Relaxed structures from a DFT study of B substituting for Si at the coincidence interface of tetragonal MoSi2(110) with N-terminated TiN(111)

They can include metastable forms and reference structures, such as a clean host or a free molecule. Learned potentials proposed many of the starting structures, and made any amorphous part.

A slab (BMo26N36Si51Ti27, net moment 1.1 μB), relaxed in r2SCAN with the first 30 atoms held:
141
Lattice="9.0347 0 0 4.4959 7.8367 0 0 0 35.65" pbc="T T F"
Ti 1.481 0.875 12.351
Ti 4.508 0.895 12.445
Ti 7.517 0.874 12.396
Ti 2.994 3.488 12.399
Ti 5.972 3.499 12.375
Ti 9.009 3.476 12.351
Ti 4.486 6.066 12.375
Ti 10.533 6.091 12.445
Ti 7.482 6.087 12.453
N 2.892 0.066 13.424
N 4.514 2.606 13.414
N 9.011 5.101 13.424
N 6.029 5.245 13.409
N 12.02 5.245 13.414
N 6.098 0.053 13.511
N 10.524 2.616 13.512
N 0.005 0.003 13.567
N 7.52 2.629 13.567
Mo 9.047 1.76 15.047
Si 2.433 0.372 15.161
Si 6.674 0.386 15.235
Si 2.192 3.023 15.203
Si 6.799 3.035 15.232
Si 9.047 4.551 15.161
Si 4.495 7.013 15.232
Mo 4.515 1.828 15.449
Mo 11.346 5.633 15.449
Mo 6.718 5.645 15.455
Si 4.536 4.381 15.595
Si 8.975 6.952 15.67
N 2.998 0.001 6.501
N 6.01 0.002 6.505
N 9.02 0.001 6.502
N 4.497 2.613 6.504
N 7.507 2.613 6.502
N 10.519 2.613 6.5
N 5.995 5.226 6.502
N 9.007 5.226 6.501
N 12.018 5.227 6.504
Ti 2.991 1.741 7.242
Ti 6 1.741 7.247
Ti 9.014 1.741 7.234
Ti 4.49 4.354 7.247
Ti 7.501 4.354 7.242
Ti 10.512 4.355 7.242
Ti 5.989 6.966 7.242
Ti 9 6.966 7.247
Ti 12.01 6.965 7.247
N 1.497 0.873 8.787
N 4.506 0.868 8.789
N 7.514 0.873 8.792
N 2.989 3.485 8.782
N 6.004 3.486 8.78
N 9.016 3.49 8.787
N 4.491 6.099 8.78
N 7.51 6.103 8.783
N 10.509 6.103 8.789
Ti 3.012 0.008 9.9
Ti 6.017 0.006 9.921
Ti 9.022 0 9.893
Ti 4.508 2.617 9.909
Ti 7.507 2.615 9.893
Ti 10.534 2.622 9.878
Ti 6.01 5.234 9.899
Ti 9.019 5.235 9.9
Ti 12.027 5.234 9.909
N 2.994 1.748 11.124
N 6.013 1.745 11.139
N 9.014 1.741 11.128
N 7.511 4.358 11.121
N 10.519 4.354 11.124
N 5.997 6.973 11.121
N 12.019 6.974 11.139
N 4.494 4.357 11.151
N 9.01 6.972 11.154
Si 10.125 2.386 17.501
Si 3.377 1.129 17.615
Si 7.934 1.117 17.56
Si 5.642 2.397 17.616
Mo 7.9 3.699 17.587
Si 10.173 4.995 17.614
Si 12.4 6.329 17.616
Mo 5.618 7.64 17.587
Mo 3.364 3.703 17.666
Si 5.653 5.029 17.669
Si 7.862 6.308 17.71
Mo 10.165 7.642 17.658
Si 2.24 0.446 19.87
Si 6.775 0.446 19.892
Mo 4.516 1.746 19.889
Mo 9.033 1.754 19.866
Si 2.256 3.062 19.883
Si 6.788 3.065 19.857
Si 9.013 4.35 19.869
Si 4.483 4.352 19.89
Mo 6.759 5.67 19.891
Mo 11.274 5.677 19.886
Si 4.515 6.993 19.86
Si 9.034 6.988 19.898
Si 3.394 1.108 22.146
Si 7.916 1.107 22.128
Si 5.631 2.402 22.141
Si 10.15 2.398 22.144
Mo 3.378 3.714 22.142
Mo 7.893 3.714 22.131
Si 10.165 5.024 22.142
Si 12.4 6.318 22.135
Mo 5.628 7.628 22.138
Mo 10.146 7.63 22.144
Si 5.64 5.023 22.17
Si 7.872 6.317 22.161
Si 2.257 0.438 24.433
Si 6.774 0.441 24.416
Mo 4.507 1.765 24.384
Mo 9.027 1.756 24.374
Si 2.263 3.062 24.44
Si 6.765 3.065 24.403
Si 9 4.351 24.376
Mo 6.762 5.671 24.427
Mo 11.29 5.66 24.393
Si 4.512 6.977 24.4
Si 9.034 6.997 24.407
Si 4.497 4.363 24.456
Si 10.065 5.144 26.523
Si 10.102 2.306 26.612
Si 5.644 2.409 26.65
Mo 7.915 3.72 26.601
Mo 5.625 7.62 26.595
Mo 10.171 7.638 26.552
Si 3.529 1.072 26.696
Si 7.896 1.106 26.677
Mo 3.368 3.711 26.679
Si 12.444 6.348 26.729
Si 5.646 5.003 26.828
Si 7.891 6.386 26.787
B 11.337 5.394 28.162
Mo 9.927 3.819 28.57
Mo 2.276 1.674 28.692
Si 7.645 4.932 28.832
Si 6.51 6.922 28.822
Si 3.333 3.931 29.188

A slab (BMo26N36Si51Ti27, net moment 0.9 μB), relaxed in r2SCAN with the first 30 atoms held:
141
Lattice="9.0347 0 0 4.4959 7.8367 0 0 0 35.65" pbc="T T F"
Ti 1.481 0.875 12.351
Ti 4.508 0.895 12.445
Ti 7.517 0.874 12.396
Ti 2.994 3.488 12.399
Ti 5.972 3.499 12.375
Ti 9.009 3.476 12.351
Ti 4.486 6.066 12.375
Ti 10.533 6.091 12.445
Ti 7.482 6.087 12.453
N 2.892 0.066 13.424
N 4.514 2.606 13.414
N 9.011 5.101 13.424
N 6.029 5.245 13.409
N 12.02 5.245 13.414
N 6.098 0.053 13.511
N 10.524 2.616 13.512
N 0.005 0.003 13.567
N 7.52 2.629 13.567
Mo 9.047 1.76 15.047
Si 2.433 0.372 15.161
Si 6.674 0.386 15.235
Si 2.192 3.023 15.203
Si 6.799 3.035 15.232
Si 9.047 4.551 15.161
Si 4.495 7.013 15.232
Mo 4.515 1.828 15.449
Mo 11.346 5.633 15.449
Mo 6.718 5.645 15.455
Si 4.536 4.381 15.595
Si 8.975 6.952 15.67
N 2.998 0.001 6.501
N 6.01 0.002 6.505
N 9.02 0.001 6.502
N 4.497 2.613 6.504
N 7.507 2.613 6.502
N 10.519 2.613 6.5
N 5.995 5.226 6.502
N 9.007 5.226 6.501
N 12.018 5.227 6.504
Ti 2.991 1.741 7.242
Ti 6 1.741 7.247
Ti 9.014 1.741 7.234
Ti 4.49 4.354 7.247
Ti 7.501 4.354 7.242
Ti 10.512 4.355 7.242
Ti 5.989 6.966 7.242
Ti 9 6.966 7.247
Ti 12.01 6.965 7.247
N 1.497 0.873 8.787
N 4.506 0.868 8.789
N 7.514 0.873 8.792
N 2.989 3.485 8.782
N 6.004 3.486 8.78
N 9.016 3.49 8.787
N 4.491 6.099 8.78
N 7.51 6.104 8.783
N 10.509 6.103 8.789
Ti 3.012 0.008 9.9
Ti 6.017 0.006 9.921
Ti 9.022 0 9.893
Ti 4.508 2.617 9.909
Ti 7.507 2.615 9.893
Ti 10.534 2.622 9.878
Ti 6.01 5.234 9.899
Ti 9.019 5.235 9.9
Ti 12.027 5.234 9.909
N 2.994 1.748 11.124
N 6.013 1.745 11.138
N 9.014 1.742 11.129
N 7.511 4.358 11.121
N 10.519 4.354 11.124
N 5.997 6.973 11.121
N 12.019 6.974 11.138
N 4.494 4.357 11.15
N 9.01 6.972 11.154
Si 10.125 2.385 17.5
Si 3.378 1.129 17.616
Si 7.934 1.116 17.558
Si 5.642 2.396 17.617
Mo 7.9 3.698 17.588
Si 10.173 4.995 17.614
Si 12.4 6.328 17.616
Mo 5.618 7.639 17.588
Mo 3.364 3.702 17.665
Si 5.654 5.028 17.669
Si 7.862 6.307 17.709
Mo 10.166 7.642 17.657
Si 2.241 0.446 19.869
Si 6.776 0.446 19.89
Mo 4.517 1.746 19.888
Mo 9.035 1.753 19.866
Si 2.257 3.061 19.884
Si 6.789 3.064 19.859
Si 4.482 4.349 19.889
Si 9.014 4.348 19.869
Mo 6.759 5.67 19.891
Mo 11.276 5.676 19.886
Si 4.517 6.992 19.858
Si 9.038 6.989 19.898
Si 3.397 1.108 22.146
Si 7.921 1.109 22.123
Si 5.631 2.401 22.144
Si 10.151 2.399 22.148
Mo 3.379 3.71 22.145
Mo 7.896 3.711 22.133
Si 10.167 5.022 22.14
Si 12.403 6.316 22.133
Mo 5.629 7.63 22.138
Mo 10.148 7.631 22.143
Si 5.64 5.02 22.162
Si 7.874 6.315 22.153
Si 2.256 0.433 24.433
Si 6.79 0.451 24.392
Mo 4.513 1.759 24.406
Mo 9.03 1.76 24.381
Si 6.769 3.062 24.407
Si 8.995 4.36 24.403
Mo 6.754 5.662 24.407
Mo 11.286 5.667 24.391
Si 4.512 6.98 24.403
Si 9.038 6.99 24.393
Si 2.266 3.06 24.452
Si 4.496 4.358 24.456
Si 10.092 2.308 26.627
Mo 7.888 3.733 26.624
Si 10.177 5.077 26.558
Mo 5.65 7.598 26.602
Mo 10.18 7.626 26.576
Si 3.532 1.055 26.708
Si 7.906 1.106 26.703
Si 5.654 2.418 26.662
Mo 3.355 3.726 26.725
Si 7.914 6.347 26.665
Si 12.433 6.331 26.656
Si 5.626 5.015 26.797
B 7.919 5.197 28.463
Mo 9.764 3.792 28.563
Si 9.839 6.252 28.637
Mo 2.226 1.55 28.652
Si 6.653 6.724 28.755
Si 3.126 3.842 29.165

A slab (BMo26N36Si51Ti27, net moment 0.9 μB), relaxed in r2SCAN with the first 30 atoms held:
141
Lattice="9.0347 0 0 4.4959 7.8367 0 0 0 35.65" pbc="T T F"
Ti 1.481 0.875 12.351
Ti 4.508 0.895 12.445
Ti 7.517 0.874 12.396
Ti 2.994 3.488 12.399
Ti 5.972 3.499 12.375
Ti 9.009 3.476 12.351
Ti 4.486 6.066 12.375
Ti 10.533 6.091 12.445
Ti 7.482 6.087 12.453
N 2.892 0.066 13.424
N 4.514 2.606 13.414
N 9.011 5.101 13.424
N 6.029 5.245 13.409
N 12.02 5.245 13.414
N 6.098 0.053 13.511
N 10.524 2.616 13.512
N 0.005 0.003 13.567
N 7.52 2.629 13.567
Mo 9.047 1.76 15.047
Si 2.433 0.372 15.161
Si 6.674 0.386 15.235
Si 2.192 3.023 15.203
Si 6.799 3.035 15.232
Si 9.047 4.551 15.161
Si 4.495 7.013 15.232
Mo 4.515 1.828 15.449
Mo 11.346 5.633 15.449
Mo 6.718 5.645 15.455
Si 4.536 4.381 15.595
Si 8.975 6.952 15.67
N 2.998 0.001 6.501
N 6.01 0.002 6.505
N 9.02 0.001 6.502
N 4.497 2.613 6.504
N 7.507 2.613 6.502
N 10.519 2.613 6.5
N 5.995 5.226 6.502
N 9.007 5.226 6.501
N 12.018 5.227 6.504
Ti 2.991 1.741 7.241
Ti 6 1.741 7.247
Ti 9.014 1.741 7.234
Ti 4.49 4.354 7.247
Ti 7.501 4.354 7.242
Ti 10.512 4.355 7.241
Ti 5.989 6.966 7.242
Ti 9 6.966 7.247
Ti 12.01 6.965 7.247
N 1.497 0.873 8.787
N 4.506 0.868 8.789
N 7.514 0.873 8.792
N 2.989 3.485 8.782
N 6.004 3.486 8.78
N 9.016 3.49 8.787
N 4.491 6.099 8.78
N 7.51 6.104 8.783
N 10.509 6.103 8.789
Ti 3.012 0.008 9.9
Ti 6.017 0.006 9.92
Ti 9.022 0 9.893
Ti 4.508 2.617 9.909
Ti 7.507 2.615 9.893
Ti 10.533 2.622 9.878
Ti 6.01 5.234 9.899
Ti 9.019 5.235 9.899
Ti 12.027 5.234 9.91
N 2.994 1.747 11.124
N 6.013 1.745 11.138
N 9.014 1.741 11.129
N 7.511 4.358 11.121
N 10.519 4.354 11.124
N 5.997 6.973 11.121
N 12.019 6.974 11.138
N 4.494 4.357 11.151
N 9.01 6.972 11.155
Si 10.125 2.384 17.498
Si 3.379 1.128 17.614
Si 7.935 1.116 17.557
Si 5.642 2.395 17.615
Mo 7.901 3.697 17.59
Si 10.174 4.994 17.613
Si 12.4 6.327 17.616
Mo 5.618 7.639 17.591
Mo 3.366 3.702 17.668
Si 5.655 5.028 17.669
Si 7.862 6.306 17.709
Mo 10.165 7.64 17.66
Si 2.241 0.443 19.868
Si 6.775 0.444 19.888
Mo 4.518 1.744 19.892
Mo 9.034 1.752 19.87
Si 2.259 3.061 19.882
Si 6.79 3.063 19.856
Si 4.484 4.35 19.888
Si 9.014 4.347 19.866
Mo 6.76 5.668 19.894
Mo 11.276 5.676 19.89
Si 4.518 6.991 19.86
Si 9.037 6.987 19.899
Si 3.399 1.108 22.143
Si 7.915 1.105 22.116
Si 5.631 2.401 22.143
Si 10.153 2.397 22.136
Mo 3.383 3.711 22.148
Mo 7.893 3.713 22.136
Si 10.167 5.024 22.136
Si 12.4 6.314 22.138
Mo 5.632 7.623 22.145
Si 5.642 5.02 22.168
Si 7.874 6.314 22.162
Mo 10.145 7.63 22.152
Si 2.266 0.445 24.424
Si 6.777 0.447 24.415
Mo 9.029 1.749 24.359
Mo 4.508 1.772 24.411
Si 2.276 3.075 24.424
Si 6.764 3.065 24.4
Si 9.001 4.355 24.375
Mo 11.287 5.656 24.403
Si 4.51 6.982 24.387
Si 9.038 6.997 24.406
Si 4.491 4.365 24.477
Mo 6.753 5.679 24.452
Si 10.138 2.335 26.508
Mo 7.925 3.699 26.585
Si 10.072 5.116 26.553
Si 12.456 6.348 26.644
Mo 5.642 7.615 26.616
Mo 10.198 7.629 26.565
Si 3.565 1.066 26.717
Si 7.927 1.106 26.69
Si 5.659 2.403 26.666
Si 7.912 6.388 26.727
Mo 3.323 3.732 26.762
Si 5.649 4.976 26.918
B 6.45 6.516 28.279
Mo 9.754 3.668 28.527
Mo 2.094 1.507 28.583
Si 11.155 5.728 28.652
Si 7.566 5.031 28.825
Si 3.202 3.614 29.285

A slab (BMo26N36Si51Ti27, net moment 0.6 μB), relaxed in r2SCAN with the first 30 atoms held:
141
Lattice="9.0347 0 0 4.4959 7.8367 0 0 0 35.65" pbc="T T F"
Ti 1.481 0.875 12.351
Ti 4.508 0.895 12.445
Ti 7.517 0.874 12.396
Ti 2.994 3.488 12.399
Ti 5.972 3.499 12.375
Ti 9.009 3.476 12.351
Ti 4.486 6.066 12.375
Ti 10.533 6.091 12.445
Ti 7.482 6.087 12.453
N 2.892 0.066 13.424
N 4.514 2.606 13.414
N 9.011 5.101 13.424
N 6.029 5.245 13.409
N 12.02 5.245 13.414
N 6.098 0.053 13.511
N 10.524 2.616 13.512
N 0.005 0.003 13.567
N 7.52 2.629 13.567
Mo 9.047 1.76 15.047
Si 2.433 0.372 15.161
Si 6.674 0.386 15.235
Si 2.192 3.023 15.203
Si 6.799 3.035 15.232
Si 9.047 4.551 15.161
Si 4.495 7.013 15.232
Mo 4.515 1.828 15.449
Mo 11.346 5.633 15.449
Mo 6.718 5.645 15.455
Si 4.536 4.381 15.595
Si 8.975 6.952 15.67
B 10.501 7.827 5.042
N 6.012 0.003 6.37
N 4.514 2.606 6.514
N 7.489 2.606 6.512
N 10.519 2.613 6.504
N 5.996 5.226 6.494
N 9.005 5.246 6.511
N 12.02 5.246 6.514
N 7.51 7.827 6.511
N 13.501 7.826 6.512
Ti 2.988 1.743 7.264
Ti 9.015 1.742 7.254
Ti 4.498 4.359 7.266
Ti 7.495 4.359 7.262
Ti 10.512 4.351 7.264
Ti 5.989 6.958 7.262
Ti 5.999 1.842 7.359
Ti 8.915 6.917 7.358
Ti 12.097 6.913 7.36
N 6.002 3.481 8.741
N 4.485 6.1 8.742
N 7.513 6.105 8.745
N 1.498 0.875 8.775
N 4.519 0.86 8.766
N 7.502 0.866 8.768
N 2.988 3.484 8.77
N 9.018 3.49 8.774
N 10.508 6.118 8.766
Ti 3.01 0.021 9.929
Ti 6.017 0.006 9.926
Ti 9.023 0.022 9.924
Ti 4.493 2.612 9.933
Ti 7.527 2.605 9.924
Ti 10.528 2.619 9.888
Ti 6.007 5.233 9.902
Ti 9.03 5.226 9.929
Ti 12.015 5.224 9.933
N 2.994 1.747 11.131
N 6.012 1.746 11.141
N 9.014 1.742 11.135
N 7.507 4.361 11.121
N 10.519 4.354 11.131
N 5.997 6.967 11.121
N 12.02 6.972 11.141
N 4.498 4.359 11.152
N 9.008 6.971 11.155
Si 10.126 2.385 17.499
Si 3.378 1.129 17.616
Si 7.934 1.116 17.559
Si 5.643 2.396 17.617
Mo 7.901 3.698 17.587
Si 10.174 4.994 17.615
Si 12.4 6.329 17.616
Mo 5.619 7.639 17.587
Mo 3.366 3.703 17.667
Si 5.654 5.028 17.67
Si 7.863 6.307 17.71
Mo 10.166 7.642 17.657
Si 2.241 0.444 19.869
Si 6.775 0.445 19.889
Mo 4.518 1.745 19.888
Mo 9.035 1.753 19.866
Si 2.258 3.061 19.884
Si 6.791 3.065 19.861
Si 9.014 4.349 19.868
Si 4.484 4.35 19.889
Mo 6.76 5.669 19.891
Mo 11.275 5.676 19.888
Si 4.516 6.991 19.861
Si 9.036 6.987 19.899
Si 3.396 1.108 22.141
Si 7.919 1.107 22.119
Si 5.633 2.403 22.14
Si 10.153 2.401 22.147
Mo 3.382 3.712 22.144
Mo 7.895 3.715 22.136
Si 10.164 5.02 22.141
Si 12.401 6.316 22.139
Mo 5.63 7.626 22.136
Mo 10.146 7.63 22.144
Si 5.643 5.022 22.166
Si 7.874 6.314 22.168
Si 2.256 0.438 24.427
Si 6.776 0.445 24.391
Mo 4.508 1.764 24.391
Mo 9.033 1.753 24.365
Si 2.269 3.067 24.44
Si 6.775 3.071 24.399
Si 9.015 4.365 24.427
Mo 6.765 5.67 24.433
Mo 11.287 5.658 24.39
Si 4.514 6.974 24.398
Si 9.034 6.986 24.4
Si 4.503 4.361 24.463
Mo 10.172 7.645 26.529
Si 7.889 1.088 26.643
Si 5.658 2.423 26.625
Si 10.095 2.361 26.573
Mo 7.9 3.702 26.608
Si 12.431 6.33 26.625
Mo 5.621 7.632 26.603
Si 3.528 1.051 26.678
Mo 3.379 3.713 26.709
Si 10.182 5.167 26.669
Si 7.912 6.339 26.745
Si 5.621 5.011 26.942
Mo 2.187 1.579 28.627
Mo 9.958 3.749 28.615
Si 7.634 4.866 28.818
Si 6.487 6.84 28.818
Si 3.344 3.702 29.145

A slab (BMo26N36Si51Ti27, net moment 0.1 μB), relaxed in r2SCAN with the first 30 atoms held:
141
Lattice="9.0347 0 0 4.4959 7.8367 0 0 0 35.65" pbc="T T F"
Ti 1.481 0.875 12.351
Ti 4.508 0.895 12.445
Ti 7.517 0.874 12.396
Ti 2.994 3.488 12.399
Ti 5.972 3.499 12.375
Ti 9.009 3.476 12.351
Ti 4.486 6.066 12.375
Ti 10.533 6.091 12.445
Ti 7.482 6.087 12.453
N 2.892 0.066 13.424
N 4.514 2.606 13.414
N 9.011 5.101 13.424
N 6.029 5.245 13.409
N 12.02 5.245 13.414
N 6.098 0.053 13.511
N 10.524 2.616 13.512
N 0.005 0.003 13.567
N 7.52 2.629 13.567
Mo 9.047 1.76 15.047
Si 2.433 0.372 15.161
Si 6.674 0.386 15.235
Si 2.192 3.023 15.203
Si 6.799 3.035 15.232
Si 9.047 4.551 15.161
Si 4.495 7.013 15.232
Mo 4.515 1.828 15.449
Mo 11.346 5.633 15.449
Mo 6.718 5.645 15.455
Si 4.536 4.381 15.595
Si 8.975 6.952 15.67
B 10.509 6.1 6.137
N 9.239 5.362 6.426
N 11.787 5.365 6.428
N 10.509 7.571 6.426
N 3 0.007 6.527
N 9.026 0.006 6.525
N 4.515 2.624 6.466
N 7.496 2.626 6.462
N 10.523 2.612 6.523
N 6 5.213 6.464
Ti 6.006 1.729 7.211
Ti 4.476 4.368 7.204
Ti 7.522 4.368 7.208
Ti 3.001 1.747 7.281
Ti 9.011 1.746 7.267
Ti 5.993 6.965 7.281
Ti 10.519 4.207 7.481
Ti 8.877 7.047 7.492
Ti 12.142 7.044 7.49
N 4.52 0.879 8.729
N 7.503 0.881 8.726
N 3.005 3.497 8.722
N 6.001 3.488 8.671
N 9.005 3.498 8.726
N 4.489 6.081 8.722
N 7.51 6.086 8.725
N 1.5 0.872 8.782
N 10.508 6.107 8.883
Ti 9.042 0.022 9.948
Ti 1.486 2.588 9.939
Ti 4.502 2.612 9.888
Ti 7.529 2.602 9.885
Ti 6.011 5.24 9.882
Ti 2.987 0.019 9.955
Ti 9.027 5.244 9.961
Ti 12.02 5.236 9.958
Ti 10.511 7.83 9.979
N 9.004 1.747 11.146
N 3.007 1.753 11.137
N 6.013 1.752 11.133
N 10.52 4.349 11.138
N 4.501 4.352 11.146
N 7.503 4.355 11.114
N 5.997 6.959 11.132
N 9.004 6.976 11.168
N 12.024 6.977 11.154
Si 10.126 2.386 17.5
Si 3.378 1.13 17.615
Si 7.934 1.117 17.557
Si 5.643 2.396 17.616
Mo 7.9 3.699 17.587
Si 10.174 4.995 17.615
Si 12.4 6.329 17.617
Mo 5.619 7.639 17.587
Mo 3.366 3.704 17.666
Si 5.654 5.029 17.67
Si 7.863 6.308 17.71
Mo 10.166 7.642 17.657
Si 2.241 0.445 19.868
Si 6.775 0.445 19.889
Mo 4.518 1.746 19.888
Mo 9.035 1.754 19.866
Si 2.258 3.062 19.884
Si 6.79 3.065 19.861
Si 9.014 4.349 19.868
Si 4.484 4.351 19.889
Mo 6.76 5.669 19.891
Mo 11.275 5.676 19.888
Si 4.516 6.992 19.86
Si 9.036 6.987 19.899
Si 3.395 1.108 22.141
Si 7.919 1.108 22.119
Si 5.633 2.404 22.14
Si 10.152 2.401 22.147
Mo 3.382 3.713 22.144
Mo 7.895 3.715 22.136
Si 10.164 5.021 22.14
Si 12.401 6.316 22.139
Mo 5.63 7.627 22.136
Mo 10.145 7.63 22.144
Si 5.643 5.022 22.166
Si 7.874 6.314 22.167
Si 2.256 0.438 24.427
Si 6.775 0.445 24.391
Mo 4.508 1.764 24.391
Mo 9.033 1.753 24.365
Si 2.268 3.068 24.44
Si 6.775 3.071 24.399
Si 9.015 4.365 24.427
Mo 6.764 5.671 24.433
Mo 11.287 5.659 24.39
Si 4.514 6.975 24.397
Si 9.034 6.986 24.4
Si 4.503 4.362 24.463
Mo 10.172 7.646 26.53
Si 7.889 1.089 26.643
Si 5.658 2.423 26.625
Si 10.094 2.363 26.573
Mo 7.899 3.703 26.607
Si 12.431 6.33 26.624
Mo 5.621 7.633 26.603
Si 3.528 1.051 26.677
Mo 3.379 3.713 26.708
Si 10.181 5.167 26.67
Si 7.912 6.339 26.744
Si 5.62 5.011 26.941
Mo 2.187 1.578 28.626
Mo 9.959 3.749 28.616
Si 7.634 4.864 28.817
Si 6.488 6.839 28.817
Si 3.344 3.701 29.145
